Simulation summary

Formula; Case; Method; Wiberg bond order from Cu to the ligand's C; Wiberg bond order from Cu to water
[Cu(CN)(H2O)3] in water; "roughly tetrahedral, singlet, ligand bound by 1 C; ligand, in any protonation state: cyanide"; ωB97M-V/SMD//B3LYP-D4 with no outer waters; 0.52; 0.07